Simulation summary

## W3NbCN3 (space group P-6m2), Ta_W center, on 1 of 9 sublattice sites
AM05 results
remark: doubtful: it includes the strain energy of another functional's geometry
energy of substitution: -1.79 eV

## Nb2PdS2Se4 (space group C2/m), nanosheet, 2-layer
HSE06 hybrid DFT results
density of states within about 0.2 eV of the Fermi energy: 0.131 states/eV per atom

## CuAu-ordered InCuS2 (space group P-4m2), Pb_In center, on 1 of 8 sublattice sites
HSE06 hybrid DFT results
remark: doubtful: it includes the strain energy of another functional's geometry
energy of substitution: 1.92 eV

## CoTi6S2 (space group P31m), Co_Ti^0 center (11-fold site), 27-atom supercell, referenced to the pure elements
SevenNet-l3i5 (machine-learned potential) results
defect formation energy: 0.61 eV

## Ti2CeO6 (11-20) surface (space group P-31m), 5.1 Å thin film
HSE06 hybrid DFT results
computed direct band gap: 3.575 eV
lab value: bulk Ti2CeO6 (C2/m): band gap = 2.7 eV

## Cd2BaCs2S4 (space group C2/m)
PET-OMat-S (machine-learned potential) results
enthalpy of formation: -1.17 eV atom⁻¹

## ZnCaSbH (space group R3m)
vdW-DF-cx results
remark: doubtful: it includes the strain energy of another functional's geometry
enthalpy of formation: -0.53 eV atom⁻¹

## α-MnO2 (110) surface, 20.6 Å thin film
DFT (PBEsol) results
remark: not the ground state
surface energy: 0.77 J/m^2